Computed values

[r²SCAN+SOC] Nb₂B₃ [Cmcm, orthorhombic]: N(E) within ~0.4 eV of EF = 0.275 states/eV per atom
[vdW-DF-C09] ordered VSe₀.₇₅S₀.₂₅ [Pm, monoclinic]: N(E) within ~0.4 eV of EF = 0.849 states/eV per atom
[r²SCAN+SOC] Ca₂VIr₃ [P6₃/mmc, hexagonal]: N(E) within ~0.4 eV of EF = 0.718 states/eV per atom
[PBEsol] SrAu3Ag2 [P6/mmm], neutral Ag-on-Au antisite, 36-atom cell: N(E) within ~0.4 eV of EF = 0.385 states/eV per atom
[r2SCAN] Mn₂Fe₂Co [I4/mmm, tetragonal]: N(E) within ~0.4 eV of EF = 0.719 states/eV per atom, spin polarisation in the vicinity of the Fermi level = 38.99 %, maximum local spin moment = 2.947 μ_B
[r²SCAN+SOC] LaZr₂Ir₂ [I4/mmm, tetragonal]: N(E) within ~0.4 eV of EF = 0.709 states/eV per atom
[OFR2] Pt₂In₃ [P3̄m1, trigonal], Ag replacing Pt (Ag_Pt), Ag doping level: 16.7%: N(E) within ~0.4 eV of EF = 0.264 states/eV per atom
[r²SCAN+SOC] ordered Hf₀.₅Ti₁.₅MoC₂N [C2, monoclinic]: N(E) within ~0.4 eV of EF = 0.347 states/eV per atom
[TASK] L21 NbRu₂Al, Ag replacing Al (Ag_Al), Ag doping level: 25%: N(E) within ~0.4 eV of EF = 0.486 states/eV per atom
[r2SCAN] Co₅NiAgCu [P2, monoclinic], neutral missing Ag atom (V_Ag), supercell of 32 atoms: N(E) within ~0.4 eV of EF = 0.836 states/eV per atom, spin polarisation in the vicinity of the Fermi level = -68.21 %, M_tot per cell = 41.24 μ_B, maximum local spin moment = 2.102 μ_B
[r²SCAN+D3(BJ)-ATM] MoAl₅ [P6₃22, hexagonal]: N(E) within ~0.4 eV of EF = 0.190 states/eV per atom
[r²SCAN+D3(BJ)] Ta₂NbO₆ [P4₂/mnm, tetragonal]: N(E) within ~0.4 eV of EF = 0.283 states/eV per atom
[LDA] ScNb8 [I4/mmm]: N(E) within ~0.4 eV of EF = 1.388 states/eV per atom
[HSE06] SrAuP [P6̄m2, hexagonal], Ag replacing Au (Ag_Au), Ag doping level: 25%: N(E) within ~0.4 eV of EF = 0.145 states/eV per atom
[r2SCAN] alpha-NbPd₃, Zr replacing Pd (Zr_Pd) (site 1 of 2), 1 in every 27 substituted: N(E) within ~0.4 eV of EF = 0.524 states/eV per atom
[r²SCAN+D3(BJ)-ATM] AlNbCN [P3m1], B substituting for C, 1 in 9: N(E) within ~0.4 eV of EF = 0.356 states/eV per atom